{"compound": "amorphous InGaZnO4 (cooled at 3 K/ps)", "system": "In atom (neighbours O at 2.11, 2.12, 2.14, 2.19, 2.23 and 2.52 Å; nearest metal Zn at 3.21 Å; 2.56 Å from the defect) at interstitial H (charge 0; as H on metal; nearest metals Zn at 1.8 Å, Zn at 2.1 Å, In at 2.6 Å, Zn at 2.8 Å and In at 3.1 Å)", "method": "HSE06 on r²SCAN geometries", "remark": "a learned potential made the glass; the structure isn't a minimum in HSE06; this method's Ga and In couplings were 30 to 70% too small in two measured radicals; the isotropic part lacks core polarization; this form is never the stable one in HSE06", "¹¹⁵In isotropic hyperfine coupling constant [MHz]": -78.7, "¹¹⁵In hyperfine interaction along the principal axis of weakest coupling [MHz]": -76.7, "principal value of A(¹¹⁵In) with the second-largest magnitude [MHz]": -78.2, "largest-magnitude principal value of the ¹¹⁵In hyperfine tensor [MHz]": -81.3}